GGA-PBEsol run on Fe-Co compound Fe2Co [P-3m1], (10-10) facet, 6.9 Å film finished: near-Fermi-level density of states (DOS, window half-width ≈ 0.2 eV) = 0.731 states/eV per atom, near-EF spin polarization = -58.29 %, max. atomic spin moment ms = 2.866 μ_B
r²SCAN run on Ir-Sn compound Ir3Sn4 [R-3m], (10-11) facet, 10.7 Å film finished: work function = 4.41 eV
EV93 run on BeCd3S4 [I-42m], (100) surface, 14.0 Å film finished: CBM depth below vacuum = 4.66 eV
r²SCAN run on strontium ruthenium oxide (SrRu2O6) [P-31m] finished: Im(ñ) at 589 nm = 0.089, real part of the complex refractive index at 193 nm = 2.566, Im(ñ) at 193 nm = 1.172
HISS run on lanthanum palladium phosphide (La2Pd5P2) [P4/mmm], neutral P interstitial (P_i), 36-atom cell finished: near-Fermi-level density of states (DOS, window half-width ≈ 0.4 eV) = 0.217 states/eV per atom
r²SCAN run on Ag-Al compound Ag2Al [P4/nmm], (100) facet, 10.0 Å film finished: nearest-neighbor distance averaged over all atoms = 2.783 Å, z_max − z_min of the slab's atomic positions = 8.406 Å, shortest nearest-neighbor distance = 2.746 Å
HSE run on Ru-Pt-Ni compound Ru3Pt2Ni [P3m1], (11-20) facet, 5.4 Å film finished: work function = 4.77 eV
HSE run on Zn8SSeTe6 [Pmm2], neutral Te vacancy (site 1 of 3), 32-atom cell finished: theoretical maximum gap around the Fermi energy = 2.007 eV, theoretical HOMO-LUMO energy gap ΔEHL = 2.007 eV
r²SCAN run on titanium selenide (Ti3Se) [Cmcm], (010) facet, 9.4 Å film finished: near-Fermi-level density of states (DOS, window half-width ≈ 0.2 eV) = 1.087 states/eV per atom
GGA-PBEsol run on mercury zinc telluride (HgZn4Te5) [R3m], (11-20) facet, 4.4 Å film finished: surface formation energy = 0.23 J m-2
BEEF-vdW run on GdSeO3Cl [Pnma], (010) facet, 3.5 Å film (remark: doubtful: it includes the strain energy of another functional's geometry) finished: surface formation energy = 0.44 J m-2
GAM run on titanium tantalum nitride (Ti3TaN) [Pm-3m], neutral vacancy on the Ta sublattice (VTa), 40-atom cell finished: near-Fermi-level density of states (DOS, window half-width ≈ 0.4 eV) = 0.764 states/eV per atom
optB86b-vdW run on Sc2AlSi2 [C2/m], Sb substituting for Si, 1 in 12 (remark: doubtful: it includes the strain energy of another functional's geometry) finished: ΔE_sub = 0.75 eV
r²SCAN run on chalcopyrite zinc tin antimonide finished: lattice parameter along the a axis = 6.309 Å, unit-cell parameter c = 12.67 Å [experimental value: a = 6.273, c = 12.546 Å (chalcopyrite, 298 K)]
EV93 run on Mn-Fe-Co compound Mn2Fe3Co2, (110)-oriented film, about 11 Å thick (on the ordered crystal's own axes) finished: net magnetization = 2.01 μ_B/atom
GGA-PBEsol run on Mg3Y2Cu [R-3m], Fe substituting for Cu, 1 in 4 finished: near-Fermi-level density of states (DOS, window half-width ≈ 0.4 eV) = 1.041 states/eV per atom, near-EF spin polarization = -11.53 %, max. atomic spin moment ms = 2.646 μ_B
HSE12s run on PdAuSn [I4mm], (110) surface, 15.0 Å film finished: near-Fermi-level density of states (DOS, window half-width ≈ 0.2 eV) = 0.269 states/eV per atom
HSE run on gadolinium thallium sulfide (GdTlS2) [R-3m], P on the S site (PS), 12.5% P finished: theoretical maximum gap around the Fermi energy = 1.167 eV, theoretical HOMO-LUMO energy gap ΔEHL = 0.000 eV
BEEF-vdW run on BeCN2 [I-42d], (110) facet, 13.6 Å film (remark: doubtful: it includes the strain energy of another functional's geometry) finished: surface formation energy = 0.30 J m-2
GGA-PBEsol run on hafnium zirconium niobium nitride (Hf2ZrNbN4) [I-4m2], (100) facet, 6.7 Å film finished: surface formation energy = 1.65 J m-2
vdW-DF-cx run on Zr-Au compound ZrAu2, (110)-oriented film, about 10 Å thick finished: near-Fermi-level density of states (DOS, window half-width ≈ 0.2 eV) = 0.494 states/eV per atom
DFT-LDA run on cesium rubidium zinc phosphide (CsRbZn2P2) [P-3m1], Ba on the Cs site (BaCs), 1 in 4 (remark: doubtful) finished: total spin magnetic moment of the cell = 0.000 μ_B, max. atomic spin moment ms = 0.000 μ_B
GGA-PBEsol run on Al2GeSe [I-42d], (110) facet, 8.1 Å film finished: ionization energy = 5.00 eV
PBEsol+DMFT run on lead ruthenium bismuth oxide (Pb2RuBiO6), (001)-oriented film, about 8 Å thick (on the ordered crystal's own axes), with Sn for the outermost Pb finished: largest long-lived d-shell local moment in the paramagnetic state = 2.285 μ_B, largest instantaneous d-electron local moment = 2.612 μ_B
PBE0@PBE run on yttrium lutetium fluoride (YLuF6) [Fm-3m], neutral vacancy on the F sublattice (VF), 32-atom cell finished: theoretical maximum gap around the Fermi energy = 6.792 eV, theoretical HOMO-LUMO energy gap ΔEHL = 2.000 eV, total spin magnetic moment of the cell = 1 μ_B, max. atomic spin moment ms = 0.089 μ_B
rVV10 run on Hf4ZrS5Se5 [Cm], 2D sheet, 1 layer finished: cleaving energy = 0.38 J m-2
rMGGAC run on Ga2Te5 (digallium pentatelluride) [I4/m], (101) facet, 20.6 Å film finished: ionization energy = 5.56 eV
PBE0-1/3 run on α-divanadium pentoxide [Pmmn], As on the O site (As_O) (1-fold site), 1 in 20 (remark: doubtful: the k-mesh, or the interpolation on it, may be too coarse) finished: theoretical maximum gap around the Fermi energy = 1.852 eV, theoretical HOMO-LUMO energy gap ΔEHL = 1.852 eV [experimental value: undoped V2O5 (Pmmn): band gap = 2.4 eV]
r²SCAN run on rhodium molybdenum oxide (Rh2MoO6) [P42/mnm], neutral vacancy on the O sublattice (VO) (site 2 of 2), 36-atom cell, from the pure elements finished: energy of formation = 3.26 eV
TASK run on potassium copper telluride (KCuTe), (11-20)-oriented film, about 11 Å thick (on the ordered crystal's own axes), with Cs for the outermost K finished: CBM depth below vacuum = 0.56 eV
BEEF-vdW run on RhNiP [P4/nmm] finished: mean atomic volume = 12.2 Å³ per atom
PET-OMat-S (machine-learned potential) run on Zr2Cu2GeSiSb2 [P-4m2], neutral Zr on the Ge site (ZrGe), 32-atom cell, from the pure elements finished: energy of formation = 1.64 eV